HSE run on CoPd, (0001) film, film thickness ~8 Å, {111}-oriented with respect to the parent cubic axes, Ru in place of the outermost Pd (remark: doubtful) finished: E_vac − E_F = 5.05 eV